First-principles data

Q: What does r2SCAN meta-GGA give for calcium monophosphide in P-62m, hexagonal?
A: The calculated density is 2.45 g cm⁻³, the E_hull (compound itself excluded from the hull) is -35 meV/atom and the E_coh is 4.02 eV per atom.

Task: estimate the r2SCAN meta-GGA result for Li3Ca2Ni3N3 in P-62m, hexagonal.
Answer: calculated density 3.31 g cm⁻³, E_hull (compound itself excluded from the hull) 50 meV/atom, E_coh 3.91 eV per atom and total density of states (TDOS) at EF 0.34 per eV per atom

Q: What does r2SCAN meta-GGA give for ScCo2Si2 in I4/mmm, tetragonal?
A: The calculated density is 5.43 g cm⁻³, the E_hull (compound itself excluded from the hull) is -58 meV/atom, the E_coh is 5.28 eV per atom and the total density of states (TDOS) at EF is 0.42 per eV per atom.

Task: estimate the r2SCAN meta-GGA result for La2IrB10 in Pbam, orthorhombic.
Answer: calculated density 6.78 g cm⁻³, E_hull (compound itself excluded from the hull) -8 meV/atom, E_coh 6.57 eV per atom and total density of states (TDOS) at EF 0.16 per eV per atom

Q: What does r2SCAN meta-GGA give for HfTa3C4 in Pm-3m, cubic?
A: The calculated density is 14.02 g cm⁻³, the E_hull (compound itself excluded from the hull) is 11 meV/atom, the E_coh is 8.39 eV per atom and the total density of states (TDOS) at EF is 0.27 per eV per atom.

Q: What does r2SCAN meta-GGA give for MnCo4Al3 in Pmmm, orthorhombic?
A: The calculated density is 6.71 g cm⁻³, the E_hull (compound itself excluded from the hull) is 20 meV/atom, the E_coh is 4.54 eV per atom and the total density of states (TDOS) at EF is 0.33 per eV per atom.

Q: What does r2SCAN meta-GGA give for Sr3Al2P4 in C2/c?
A: The calculated density is 3.26 g cm⁻³, the E_hull (compound itself excluded from the hull) is -48 meV/atom and the E_coh is 4.09 eV per atom.

Q: What does r²SCAN+rVV10 give for Cu2ZnGeTeS3 in Cm, monoclinic?
A: The calculated density is 5.03 g cm⁻³, the E_hull (compound itself excluded from the hull) is 50 meV/atom and the E_coh is 3.65 eV per atom.

Q: What does r2SCAN meta-GGA give for CoPt3 in Pm-3m, cubic?
A: The calculated density is 18.44 g cm⁻³, the E_hull (compound itself excluded from the hull) is -3 meV/atom, the E_coh is 5.58 eV per atom and the total density of states (TDOS) at EF is 0.79 per eV per atom.

Q: What does r2SCAN meta-GGA give for GeSiS4 in I-4, tetragonal?
A: The calculated density is 2.71 g cm⁻³ and the E_hull (compound itself excluded from the hull) is 8 meV/atom.

Q: What does r2SCAN meta-GGA give for Cs3Ca2I2Br5 in I4/mmm, tetragonal?
A: The calculated density is 3.77 g cm⁻³, the E_hull (compound itself excluded from the hull) is -2 meV/atom and the E_coh is 3.42 eV per atom.

Task: estimate the r2SCAN meta-GGA result for ZrCuSiAs in P4/nmm.
Answer: calculated density 6.62 g cm⁻³, E_hull (compound itself excluded from the hull) 14 meV/atom, E_coh 4.96 eV per atom and total density of states (TDOS) at EF 0.15 per eV per atom

Task: estimate the r2SCAN meta-GGA result for Pt2ZrIn in Fm-3m, cubic.
Answer: calculated density 13.69 g cm⁻³, E_hull (compound itself excluded from the hull) 57 meV/atom, E_coh 5.76 eV per atom and total density of states (TDOS) at EF 0.52 per eV per atom

Task: estimate the r²SCAN+rVV10 result for Zn5TeSe4 in I-4, tetragonal.
Answer: calculated density 5.45 g cm⁻³, E_hull (compound itself excluded from the hull) 10 meV/atom and E_coh 2.93 eV per atom

Q: What does r2SCAN meta-GGA give for LaTh3Bi4 in Cmmm, orthorhombic?
A: The calculated density is 9.98 g cm⁻³, the E_hull (compound itself excluded from the hull) is 1 meV/atom, the E_coh is 4.76 eV per atom and the total density of states (TDOS) at EF is 0.68 per eV per atom.

Task: estimate the r2SCAN meta-GGA result for Ba3Ti3O6(BO3)2 in P-62m, hexagonal.
Answer: calculated density 4.99 g cm⁻³, E_hull (compound itself excluded from the hull) 14 meV/atom and E_coh 6.55 eV per atom